DFT results

[optB88-vdW//rev-vdW-DF2] reaction MoO2(CH3)Br* + H* → MoO2Br* + CH4* on the Mo(110) surface (remark: this method puts whole depositions too far uphill): reaction energy at infinite separation of the adsorbed species = 0.39 eV
[PBE0-D3(BJ) on r2SCAN+rVV10 geometries] amorphous hydrogenated silicon-rich nitride (SiN:H) with 13 atomic percent hydrogen (simulation cell Si52N56H16), reaction Si-N + H2 → Si-H + H-N of one molecule with one Si-N bond, at one 1.85 Å bond picked for a low transition state, with the attacked Si bonded to 4 N, and the leaving N to 3 Si at angles of 110° and 131° to the bond (remark: the same calculation in r2SCAN+rVV10 missed its lab check on reaction energies; the glass is a bond-switching model): energy of reaction from the separated gas molecule and glass, negative when energetically favored = -0.67 eV
[rev-vdW-DF2//r2SCAN+rVV10] bare Co(0001) surface, reaction [C6H17N2Si]* + Ru(EtCp)2 → EtCp* + [C6H17N2Si]Ru(EtCp)* (Ru(EtCp)2 = bis(ethylcyclopentadienyl)ruthenium) at a full inhibitor layer of bis(dimethylamino)dimethylsilane (bound by SiMe2(NMe2)2 → SiC6H17N2* + ½ H2; 0.7 per nm²), 1.47 nm² cell (remark: not checked against measurements): ΔE, separated reactants → adsorbed products = 0.11 eV
[RPBE//rev-vdW-DF2] reaction Al(hfac)I* → AlI* + hfac* on Al-terminated θ-CuAl2(001), hfac: hexafluoroacetylacetonate (remark: this method puts whole depositions too far uphill; the surface itself rearranges): reaction energy at infinite separation of the adsorbed species = 0.14 eV